{"compound": "(10-10) CrFe2 surface", "space_group": "P-3m1", "system": "13.7 Å film", "method": "vdW-DF", "work function [eV]": 4.20}